Calculated properties

When a Zn atom (bonded to 5 O at 1.87 to 2.26 Å) in amorphous InGaZnO4 (a-InGaZnO4) (melt-quench model no. 5, without defects) is calculated with r²SCAN with semicore states (remark: such values missed their lab check; a learned potential made the glass), the ⁶⁷Zn quadrupole coupling C_Q (eQV_zz/h) is 28.8 MHz.